Within r2SCAN meta-GGA, O-site P in bromellite (beryllium oxide) (charge state -1) is found to have an on-site force constant of P (softest direction) of 29.6 eV/Å², an on-site force constant of P (intermediate direction) of 29.8 eV/Å² and an on-site force constant of P (stiffest direction) of 29.8 eV/Å².
Ga-site P in corundum-type gallium(III) oxide (charge state +2) was studied in HSE06 hybrid DFT, where its on-site force constant of P (softest direction) equals 31.1 eV/Å², its on-site force constant of P (intermediate direction) equals 35.0 eV/Å² and its on-site force constant of P (stiffest direction) equals 35.0 eV/Å².
P on B's site in cubic BAs (space group F-43m) (charge +2) was studied in GGA-PBEsol (remark: from a small supercell, whose images affect the defect strongly), where its on-site force constant of P (in any direction) equals 16.8 eV/Å².
Zn-site P in indium gallium zinc oxide (ZnInGaO4) (space group R3m, #160) (ordered structure, +3 charge state) was studied in r2SCAN meta-GGA, where its on-site force constant of P (softest direction) equals 48.3 eV/Å², its on-site force constant of P (intermediate direction) equals 58.6 eV/Å² and its on-site force constant of P (stiffest direction) equals 58.6 eV/Å².
Si-site P in beta-silicon nitride (charge state +1) was studied in r2SCAN meta-GGA, where its on-site force constant of P (softest direction) equals 41.9 eV/Å², its on-site force constant of P (intermediate direction) equals 45.7 eV/Å² and its on-site force constant of P (stiffest direction) equals 47.3 eV/Å².
Within GGA-PBEsol, Sb-site P in zincblende gallium antimonide (electrically neutral) (remark: the host's gap nearly or wholly closes in this functional) is found to have an on-site force constant of P (in any direction) of 9.4 eV/Å².
O-site P in bixbyite indium(III) oxide (space group Ia-3, #206) (charge state +1, P relaxed off-center) was studied in HSE06 hybrid DFT, where its on-site force constant of P (softest direction) equals 10.4 eV/Å², its on-site force constant of P (intermediate direction) equals 22.1 eV/Å² and its on-site force constant of P (stiffest direction) equals 26.7 eV/Å².
Hf-site P in monoclinic hafnia (charge state +1, P relaxed off-center) was studied in GGA-PBEsol, where its on-site force constant of P (softest direction) equals 39.5 eV/Å², its on-site force constant of P (intermediate direction) equals 53.4 eV/Å² and its on-site force constant of P (stiffest direction) equals 60.7 eV/Å².